DFT results

Crystal  Symmetry  System  Theory  Remark  Result
beta-Si3N4  -  C_Si–Ge_Si complex, total magnetic moment 0 μB for q = -2 and 1 μB for q = -3, metastable configuration at q = -2  DFT (r2SCAN)  one charge is never the lowest (negative U); this method missed its lab check  transition level above valence band (-2/-3) 4.48 eV; transition level below conduction band (-2/-3) 0.51 eV
hafnon (HfSiO4)  -  N_O–P_Si complex, charge-state-specific ground-state geometry  hybrid DFT (HSE06)  not checked against measurements  transition level above valence band (+1/0) 1.70 eV; pressure coefficient of the transition level's height above the valence band (+1/0) -6 meV/GPa; pressure coefficient of the transition level's depth below the conduction band (+1/0) 31 meV/GPa
beta-Ga2O3  C2/m  Pd on Ga's site, on the Ga site with 6 O neighbours at a mean 2.00 Å, net spin 0 μB at charge +1 and 1 μB at charge 0  DFT (r2SCAN)  this method missed its lab check  transition level above valence band (+1/0) 1.76 eV; transition level below conduction band (+1/0) 1.26 eV
α-quartz SiO2  P3221  Al_Si–Al_Si complex, charge-state-specific ground-state geometry  hybrid DFT (HSE06)  not checked against measurements  transition level above valence band (+1/0) 0.20 eV; pressure coefficient of the transition level's height above the valence band (+1/0) 29 meV/GPa; pressure coefficient of the transition level's depth below the conduction band (+1/0) 76 meV/GPa
sapphire (Al2O3)  -  F_O–Ge_Al complex, charge-state-specific ground-state geometry  DD-r²SCAN  the pair may not be bound; its two charges lie on unlike sites or axes; not checked against measurements  transition level above valence band (+2/0) 5.94 eV; pressure coefficient of the transition level's height above the valence band (+2/0) 22 meV/GPa; pressure coefficient of the transition level's depth below the conduction band (+2/0) 28 meV/GPa
stibnite Sb2S3  Pnma  point defect La_Sb, 4c site, 6-fold coordinated by sulfur, average site–S distance 2.84 Å  r²SCAN+rVV10 with HSE06 band edges  a lower state may be missing; the carriers may be the host's own; a charge may not be stable; less sure for a partly filled d or f shell  transition level above valence band (+2/0) 0.40 eV; transition level below conduction band (+2/0) 1.43 eV; transition level above valence band (0/-2) 1.60 eV; transition level below conduction band (0/-2) 0.23 eV
monoclinic HfO2  P21/c  Lu on Hf's site next to Nb on Hf's site, in its lowest form at each charge  HSEsol  its two charges lie on unlike sites or axes; not checked against measurements  transition level above valence band (0/-1) 4.11 eV; pressure coefficient of the transition level's height above the valence band (0/-1) 24 meV/GPa; pressure coefficient of the transition level's depth below the conduction band (0/-1) -13 meV/GPa
Si2CN4  Aea2  point defect Ta_C  DD-RSH-CAM  spin-orbit coupling matters here, and is left out; less sure for a partly filled d or f shell; an unsure finite-size correction; the carriers may be the host's own; a charge may not be stable; this method missed its lab check  transition level above valence band (-3/-5) 7.05 eV; transition level below conduction band (-3/-5) 0.41 eV
4H-SiC  P63mc  Mg on Si's site next to Si on C's site, on the quasi-cubic site of C and the quasi-cubic site of Si, net spin 1 μB at charge -1 and 0 μB at charge -2  hybrid DFT (HSE06)  the pair isn't bound at some charges  transition level above valence band (-1/-2) 2.37 eV; transition level below conduction band (-1/-2) 0.77 eV
ordered AlSb0.5As0.5  P-4m2  point defect Re_Al, ordered alloy  hybrid DFT (HSE06)  spin-orbit coupling matters here, and is left out; less sure for a partly filled d or f shell  transition level above valence band (+1/0) 0.43 eV; transition level below conduction band (+1/0) 0.91 eV
ordered Ga0.875Al0.125As  F-43m  point defect P_Al, ordered alloy  DD-RSH-CAM  spin-orbit coupling matters here, and is left out  transition level above valence band (+2/+1) 0.74 eV; transition level below conduction band (+2/+1) 0.97 eV; transition level above valence band (+1/0) 1.07 eV; transition level below conduction band (+1/0) 0.64 eV
InAl3P4  P-43m  interstitial Ag, an ordered alloy  r²SCAN with HSE06 band edges + a hydrogenic model with r²SCAN's band mass  a lower state may be missing; less sure for a partly filled d or f shell; the host's gap may be too narrow  transition level above valence band (+1/0) 2.32 eV; transition level below conduction band (+1/0) 0.08 eV